DFT results

Ta(CH2)(CH3) adsorbed on the N termination of epsilon-TaN(10-11) | RPBE//rev-vdW-DF2 (remark: the same calculation in rev-vdW-DF2 missed its lab check; some starts fell apart, so it may be short-lived) | formation energy relative to Ta(s), CH4(g) and H2(g): 1.67 eV
Si(100)-2×1 saturated with coadsorbed OH and H (one pair per dimer, all OH on one side of the row), reaction O-H* + Si2Cl6 → O-Si(SiCl3)Cl2* + HCl (first ligand exchange; SiCl3 = trichlorosilyl), in-plane supercell area of 1.18 nm² | RPBE//r²SCAN+rVV10 (remark: not checked against measurements) | E_ads before reaction (negative = bound): 0.64 eV | energy of reaction ΔEr (reactants and products both separated): 0.06 eV | energy of the adsorbed products relative to the separated reactants, prior to desorption: 0.64 eV | energy change on desorption of the product molecule (adsorbed → gas): -0.58 eV
bond-breaking step CH3OH* → CH3* + OH* on Ru(10-15) with a pre-adsorbed (Cp) layer of 1.8 nm⁻², in-plane cell area 1.69 nm² | r²SCAN+rVV10//rev-vdW-DF2 (remark: the same calculation in rev-vdW-DF2 missed its lab check on clean surfaces' barriers) | energy barrier for the surface reaction from the adsorbed initial state: 1.49 eV | activation energy of the reverse reaction from the separately adsorbed products: 3.34 eV | Ea,app (from the gas-phase reactant): 0.57 eV
amorphous ternary oxide containing indium and zinc in a mole ratio of 2 to 1, O atom (bonded to 4 In; to 3 In without the defect; 2.52 Å from the defect) at an O vacancy holding two H (charge 0; as two H on metals; the missing O was bonded to 3 In and 1 Zn; nearest metals In at 2.0 Å, In at 2.1 Å, In at 2.4 Å, Zn at 2.7 Å and In at 3.3 Å) | r2SCAN (remark: not checked against measurements; a learned potential made the glass; with the core hole its sign may differ) | initial-state O 1s core-level shift (CLS) from the mean O binding energy in the defect-free film: 0.02 eV | O 1s binding energy shift in the initial-state approximation, relative to the same atom without the defect: 0.01 eV
adsorbate-free Rh(111), surface Rh atom (bonded to 9 Rh, and to F of the adsorbate; level with the adsorbate-free surface's top heavy atom; one of 5 alike) beside the adsorbed product of the step WF6 → WF5* + F*, 1.01 nm⁻² coverage | r²SCAN+rVV10 (remark: the product may have lower forms) | minimum Rh–Rh bond length: 2.63 Å | longest Rh–Rh bond: 2.72 Å | rhodium–fluorine bond distance to the adsorbate: 2.24 Å
a Si vacancy near the interface of Si3N4 on Si(111), 7.0 Å into the Si from interface 1, at a site bonded to 4 Si | HSE06 (remark: one site in one model; this method missed its lab check) | 29Si isotropic hyperfine interaction at the main spin-bearing atom, charge state +1: -185.4 MHz
bare TiN(100), ordered monolayer of the phosphonic acid C6H2F5O3P (R-PO(OH)2 → RPO3H* + ½ H2, R = pentafluorophenyl), 2.8 molecules per nm², 1 per cell | r²SCAN+rVV10 on rev-vdW-DF2 geometries (remark: not checked against measurements) | grafting energy per molecule from the vapour onto the ungrafted surface (favourable when negative): -3.48 eV | substrate work function before coating: 2.80 eV
decomposition of adsorbed Al(N(CH3)2)3F to adsorbed Al(N(CH3)2)3 and adsorbed F on RuAl(110) terminated by both Al and Ru | harmonic transition-state theory on optB88-vdW//rev-vdW-DF2 (remark: the same calculation in rev-vdW-DF2 missed its lab check on barriers; a much lower path may exist) | base-10 logarithm of the forward reaction rate constant in s⁻¹ at 200 °C: 2.6 | base-10 logarithm of the forward reaction rate constant in s⁻¹ at 300 °C: 4.6 | base-10 logarithm of the forward reaction rate constant in s⁻¹ at 400 °C: 6.1 | log₁₀(k_−1/s⁻¹), reverse step, per site with θ = 1 for each reacting adsorbate, T = 300 °C: 7.3
zinc-blende SiGe (space group F-43m), interstitial F next to interstitial O, an ordered alloy, charge +1, Cs symmetry, atom: the defect's F, with 1 Si and 1 Ge as neighbours | r2SCAN | maximum eigenvalue of the atom's 3×3 on-site Hessian block (all other atoms frozen): 23.2 eV/Å² | middle eigenvalue of the on-site force-constant matrix with all other atoms held fixed: 4.46 eV/Å² | on-site force constant along the softest direction (all other atoms fixed): 1.75 eV/Å²
InAlP2 (space group P-4m2) with 12.5% of the Al atoms replaced by Zn (1.4×10²¹ cm⁻³), ordered alloy, neutral dopants in a periodic supercell, undoped r2SCAN lattice parameters, without SOC | TASK on r²SCAN geometries (remark: not checked against measurements) | dopant-induced VB edge shift (host-core reference): 0.145 eV | Bloch character retained by the valence band edge: 95 % | projection of the VBM state onto Zn: 2.8 % | CBM energy of the doped crystal relative to the pristine CBM, after alignment at the host cores: 0.134 eV | Bloch character retained by the conduction band edge: 98 % | projection of the CBM state onto Zn: 1.7 %
VN (space group P-6m2, No. 187), vacancy-assisted Sn migration, occupying the V lattice site, associated with a missing V atom | optB86b-vdW on r²SCAN geometries (remark: not checked against measurements; a structure wasn't relaxed in its final electronic state) | binding energy of the solute–vacancy pair (positive values mean binding): 0.66 eV
ScF3(100) at its fivefold site, ligand transfer F* + TiCl4 → Cl* + TiFCl3, which hands Cl to a top Sc atom (originally bonded to 5 F), 1.62 nm² cell | rev-vdW-DF2//r²SCAN+rVV10 (remark: not checked against measurements) | reactant adsorption energy before reaction (negative means binding): -1.23 eV | reaction energy at infinite separation of both reactants and products: -0.07 eV | ΔE_rxn (separated reactants → adsorbed products, before desorption): -0.63 eV | energy of the desorbed gaseous product relative to its adsorbed state: 0.56 eV
MgO, substitutional vanadium impurity at the Mg site, total magnetic moment 1 μB for q = +2 and 2 μB for q = +1 | r2SCAN (remark: this method missed its lab check) | (+2/+1) double donor level above the valence band: 1.36 eV | (+2/+1) double donor level below the conduction band: 4.33 eV
hydroxylated α-Al2O3(0001) surface with 15.3 bridging OH groups per nm², C atom (in a molecule with no bond to the surface; bonded to H and 2 N; C-N 1.33 to 1.34 Å) of intact adsorbed 1,2,4-triazole, 0.73 nm⁻² coverage | r²SCAN+rVV10 | C–H bond length: 1.08 Å | vertical offset Δz from the highest non-H atom of the pre-adsorption surface: 3.7 Å
zero-bias junction of w-Al0.67Sc0.33N(0001) with Si-terminated NiSi2(111) on both sides, 8 cation planes thick, ordered alloy with zigzag chains of the rarer cation, fluorite-type NiSi2 strained to fit the film, abrupt single-domain model, polarized from bottom to top, with one N vacancy in the outermost layer at the top interface, one per 83 Å², neutral cell, planes counted from the interface that the polarization points away from | r²SCAN+rVV10 (remark: not checked against measurements) | local cation–anion polar displacement normal to the interface at cation plane 7: 0.48 Å | local cation–anion polar displacement normal to the interface at cation plane 8: 0.64 Å
Al3O3N (amorphous), reaction Al-N + NH3 → Al-NH2 + H-N of one molecule with one Al-N bond, at one 1.88 Å bond picked for a low transition state and for a low product, with the attacked Al bonded to 4 O and 1 N, and the leaving N to 4 Al at angles of 89°, 109° and 110° to the bond | r²SCAN on r²SCAN+rVV10 geometries (remark: barely checked against measurements; a learned potential made the glass; other bonds change too; probably about 0.2 eV too low, to judge by coupled cluster on molecules; the search is unsure in glasses with a metal; the attacked bond doesn't fully break) | energy of the activated complex relative to the free gas and the bare glass: 1.57 eV
amorphous HfO2 on amorphous SiO2, Hf atom (bonded to 6 O at 1.97 to 2.73 Å; 2.1 Å from the defect's centre; 4.8 Å into the amorphous HfO2 from the other interface) at an O vacancy (charge +1; spin moment 1 μB; 5.5 Å into the amorphous HfO2 from the interface) in a stack | PBEsol ΔSCF on HSE06 geometries (remark: atoms' shifts narrowly missed their lab check; one small model of the interface; the frozen core made Hf's shifts 21% too large in test molecules) | initial-state term of ΔEB(Hf 4f) relative to the same atom in the defect-free model: 0.23 eV | final-state term of ΔEB(Hf 4f) relative to the same atom in the defect-free model: -0.35 eV
gaseous Pt(MeCp)HMe2, name: hydridodimethyl(methylcyclopentadienyl)platinum | ωB97X-D3(BJ) | Pt partial atomic charge (Hirshfeld): 0.41 e | Hirshfeld charge on the MeCp ligand: -0.09 e | Hirshfeld charge on the terminal H atom bonded to the central Pt: -0.05 e | Hirshfeld fragment charge per coordinated methyl group: -0.14 e
I* on Si-terminated PtSi(011) (b < a < c) pre-covered with 5.1 F nm⁻², in-plane cell area 1.58 nm² | r²SCAN+rVV10//rev-vdW-DF2 (remark: the same calculation in rev-vdW-DF2 missed its lab check on clean surfaces) | E_ads (negative if bound): -1.78 eV | change in adsorption energy relative to the clean surface (positive = weaker binding): 1.10 eV
bilayer of GaSe-type In2SSe (S-In-In-Se from the bottom) in AbbA BccB stacking, registry given bottom first, anions in caps | HSE06-D3(BJ) on r²SCAN+rVV10 geometries (remark: not checked against measurements) | electrostatic potential of the top vacuum region relative to the bottom one: 352.3 mV
reaction WO2Cl2(g) + SiHCl3(g) → WO2(SiCl3)Cl(g) + HCl(g) | transition-state theory with Eckart tunneling on ωB97M-V//ωB97X-D3(BJ) (remark: not checked against measurements) | log10 of the per-collision reaction probability at 100 °C in the high-pressure limit: -31.3 | log10 of the per-collision reaction probability at 200 °C in the high-pressure limit: -25.8 | log10 of the per-collision reaction probability at 300 °C in the high-pressure limit: -22.2 | log10 of the per-collision reaction probability at 400 °C in the high-pressure limit: -19.6
ZrSiO4 (space group I4_1/amd, No. 141), vacancy-vacancy pair (V_O–V_Si), charge -1, spin 1/2, about C1 symmetry, nucleus: Si with 4 O at 1.62 to 1.63 Å, 5.49 Å from the atom with the most spin | DD-PBE0 on HSE06 geometries (remark: this charge is never the stable one; the isotropic part lacks core polarization) | isotropic HFCC of ²⁹Si: -0.56 MHz | axial spin-dipolar term b of the ²⁹Si A-tensor (A∥ = a_iso + 2b): -0.18 MHz
near-interface H interstitial at Al2O3 on In0.5Ga0.5As(110), 0.3 Å into the amorphous Al2O3 from interface 2, the lower (110) face of In0.5Ga0.5As against Al2O3, bonded to 1 As at charge +1, bonded to 1 Al + 1 Ga at charge -1 | TASK (remark: one site in one model; includes a wider rearrangement of the stack; the same calculation in HSE06 missed its lab check) | thermodynamic charge-state transition energy (+1/-1) from the valence band top of In0.5Ga0.5As: 0.81 eV
elementary step Al(CH3)2ClI* → Al(CH3)ClI* + CH3* over Al/Cu-terminated CuAl2(101) (θ phase) | optB88-vdW//rev-vdW-DF2 (remark: this method puts whole depositions too far uphill) | ΔE_rxn (species adsorbed separately): -0.31 eV